Computed values

With DFT-LDA, we obtain for the (100) surface of Sr5SSe4 (space group I4/mmm) (8.7 Å film) (remark: doubtful: it includes the strain energy of another functional's geometry) a γ_surf of 0.85 J m-2. Calculations on ordered Cs₂PdTe₁.₅Se₀.₅ (space group Pm, monoclinic) with HSE (remark: doubtful: the cell and its end members may not have kept one structure) yield an alloy formation enthalpy from the Pbam parent compounds Cs₂PdTe₂ and Cs₂PdSe₂ of 6.696 meV per atom. Calculations on Au₂Pd₂Lu (space group C2/m, monoclinic) with r2SCAN+SOC (remark: doubtful: it includes the strain energy of another functional's geometry) yield an alloy formation enthalpy from the I4/m parent compounds LuPd₄ and LuAu₄ of -36.25 meV per atom. Calculations on a (112̄0)-oriented surface of Sn₂NiBa (space group R3̄m, rhombohedral) (8.7 Å thin film) with r2SCAN+rVV10 yield a γ_surf of 0.85 J m-2. With HSE03, we obtain for a (010)-oriented surface of TiMn₂S₄ (space group C2/m, monoclinic) (8.2 Å thin film) a net magnetization of 1.37 μB per atom. Calculations on Cu₂NbZr₃ (space group P4/mmm, tetragonal) with GGA-PBEsol yield an electronic density of states near the Fermi level (within about 0.4 eV) of 1.124 states/eV per atom. Calculations on a (112̄0)-oriented surface of AlRbSbH (space group R3m, rhombohedral) (13.1 Å thin film) with TASK yield a CBM depth below vacuum of 1.77 eV. Calculations on a (110)-oriented surface of VCsCl₆ (space group F4̄3m, cubic) (14.2 Å thin film) with HSE yield a γ_surf of 0.03 J m-2. Calculations on K2VBr6 (space group Fm-3m) with r²SCAN yield a spin polarization near EF of 94.21 % and a largest on-site spin moment of 1.204 Bohr magnetons. With GGA-PBEsol, we obtain for a neutral Ru vacancy (site 2 of 2) in NbWRu2O8 (space group Pmmm) (36-atom cell, from the pure elements) an E_form of 1.46 eV. Calculations on TaTi (space group P4/nmm, tetragonal) with vdW-DF3-opt1 yield a formation energy of 0.06 eV/atom. Calculations on ordered ScTe₀.₅Se₀.₅ (space group P6̄m2, hexagonal) with GGA-PBEsol yield a lowest ω_opt(Γ) (< 0 if imaginary) of 136.0 cm^-1. Calculations on a (110)-oriented surface of SrGeV₂O₈ (space group C2/m, monoclinic) (9.2 Å thin film) with SCAN+rVV10 (remark: doubtful: it includes the strain energy of another functional's geometry) yield a γ_surf of 1.02 J m-2. With r²SCAN, we obtain for the (10-10) surface of La2Cu3Ga6 (space group P-62m) (19.7 Å film) an electronic density of states near the Fermi level (within about 0.2 eV) of 0.563 states/eV per atom. Calculations on a (112̄0)-oriented surface of ordered AlP₀.₂₅As₀.₇₅ (space group P3m1, trigonal) (7.9 Å thin film) with HISS (remark: doubtful: it includes the strain energy of another functional's geometry) yield a γ_surf of 0.83 J m-2. With HISS, we obtain for Si on the As site in Co₂AsO₄Cl (space group P2₁/m, monoclinic) (1 out of 4) a theoretical E_gap (HOMO-LUMO) of 1.862 eV, a total magnetization of the cell of 25 Bohr magnetons and a largest on-site spin moment of 3.092 Bohr magnetons. Calculations on Y4SnSiS2 (space group I-4m2) with RPA@r2SCAN yield a formation energy of -1.56 eV/atom. With r2SCAN+D3(BJ), we obtain for Ge on the Sb site (site 1 of 2) in AlIn₆P₅Sb₂ (space group P1, triclinic) (1 out of 4) (remark: doubtful: it includes the strain energy of another functional's geometry) an energy of substitution of 0.63 eV. With optPBE-vdW, we obtain for Ga₂InTi₅ (space group I4/mcm, tetragonal) an electronic density of states near the Fermi level (within about 0.4 eV) of 1.321 states/eV per atom. Calculations on the neutral Rb self-interstitial in LaRbSiC₄N₈ (space group I4̄, tetragonal) (relative to the pure elements, supercell of 30 atoms) with HSE (remark: doubtful: it includes the strain energy of another functional's geometry) yield an E_form of 1.66 eV. Calculations on a neutral Zn vacancy in Ga₅Zn₂Ti₅ (space group C2/m, monoclinic) (relative to the pure elements, supercell of 36 atoms) with optPBE-vdW (remark: doubtful: it includes the strain energy of another functional's geometry) yield an E_form of 0.90 eV. With PBEsol+DMFT, we obtain for W₁₃NbTa₂ (space group Amm2, orthorhombic) a maximum long-time d-shell magnetic moment in the paramagnetic phase of 0.040 Bohr magnetons, an instantaneous d-shell moment (maximum over sites) of 1.698 Bohr magnetons and a mass enhancement m*/m of 1.006. With r2SCAN+rVV10, we obtain for PtNi₃Ti₄Ge₄ (space group P4̄3m, cubic) an alloy formation enthalpy from the F4̄3m parent compounds TiPtGe and TiNiGe of 19.08 meV per atom. With TM, we obtain for ordered Sn₀.₅Ge₀.₅SeS (space group P1, triclinic) a hole eff. mass (directional harmonic avg.) of 0.569 m₀. Calculations on PtMn₅C₂ (space group Immm, orthorhombic) with r²SCAN yield a formation energy of -0.11 eV/atom. With GGA-PBEsol, we obtain for a (101̄0)-oriented surface of In₄Rh₂IrBa (space group R3̄m, rhombohedral) (3.9 Å thin film) a workfunction of 3.82 eV. Calculations on Fe on the Si site in hexagonal CrSi₂ (1 out of 18) with MACE-MPA-0 (machine-learned potential) yield an energy of substitution of 0.47 eV. Calculations on Ag3CdBi8S15 (space group P1) (close pair) with GGA-PBEsol yield a pair interaction energy (negative = attractive) of 0.105 eV. With r2SCAN+D3(BJ)-ATM+SOC, we obtain for a (100)-oriented surface of AuTa₂ (space group Fmmm, orthorhombic) (9.1 Å thin film) a workfunction of 4.07 eV. With SG4, we obtain for Ru3Pd3Al4Ga2 (space group C2/m) an electronic density of states near the Fermi level (within about 0.4 eV) of 0.243 states/eV per atom. Calculations on RuUB₄ (space group Cmmm, orthorhombic) with BEEF-vdW (remark: doubtful: it includes the strain energy of another functional's geometry) yield a formation energy of -0.56 eV/atom. With GGA-PBEsol, we obtain for NiPd₂Sb₆ (space group P3̄1m, trigonal) an electronic density of states near the Fermi level (within about 0.2 eV) of 0.397 states/eV per atom, a polycrystalline shear modulus in the Voigt-Reuss-Hill approximation of 39.82 GPa, a Young's modulus E in the Hill approximation of 104.6 GPa, an elastic stiffness coefficient c11 of 143.2 GPa, an elastic stiffness coefficient c12 of 68.22 GPa and an elastic stiffness coefficient c13 of 77.73 GPa.